Computed values

At the r²SCAN level, Pd3In2Ga2 in Immm shows an electronic DOS at the Fermi energy of 0.31 per eV per atom.